DFT results

C54 TiSi2 (Fddd), (001) surface, 12.8 Å film / PW91 (remark: doubtful: it includes the strain energy of another functional's geometry) / surface energy σ: 1.81 J m⁻²
SnCdSrH$_{2}$(11$\bar{2}$0) surface (P3m1, trigonal), 11.9 Å film / PBEsol / surface energy σ: 0.61 J m⁻²
Sn$_{3}$CuAu$_{2}$(10$\bar{1}$0) surface (P$\bar{3}$m1, trigonal), 11.1 Å film / PBEsol / surface energy σ: 0.81 J m⁻²
rock-salt InN (Fm-3m), (001) surface, 18.6 Å film / PBE (remark: doubtful: it includes the strain energy of another functional's geometry) / surface energy σ: 0.68 J m⁻²
WRu3 (P63/mmc), (0001) surface, 4.3 Å film / PBEsol / surface energy σ: 2.78 J m⁻²
HgZnTe$_{2}$(11$\bar{2}$0) surface (R3m, rhombohedral), 9.0 Å film / PET-OMAD-S+D3(BJ) (machine-learned potential) / surface energy σ: 0.43 J m⁻²
PtCoGeSi(001) surface (P2$_{1}$, monoclinic), 5.5 Å film / revPBE (remark: doubtful: it includes the strain energy of another functional's geometry) / surface energy σ: 0.83 J m⁻²
GeSi$_{2}$N$_{4}$(010) surface (P2$_{1}$/m, monoclinic), 4.4 Å film / PET-MAD-S 1.6 (machine-learned potential) / surface energy σ: 2.84 J m⁻²
eta-TiNi3 (P63/mmc), (0001) surface, 18.7 Å film / r2SCAN+rVV10 (remark: doubtful: it includes the strain energy of another functional's geometry) / surface energy σ: 2.63 J m⁻²
NiPdGe$_{2}$(100) surface (Pmn2$_{1}$, orthorhombic), 7.1 Å film / PBE+rVV10L (remark: doubtful: it includes the strain energy of another functional's geometry) / surface energy σ: 1.48 J m⁻²
GaBAs$_{2}$(11$\bar{2}$0) surface (P3m1, trigonal), 3.7 Å film / PBE / surface energy σ: 0.27 J m⁻²
AlGaTa$_{2}$(110) surface (Pmmm, orthorhombic), 11.6 Å film / PBEsol / surface energy σ: 1.86 J m⁻²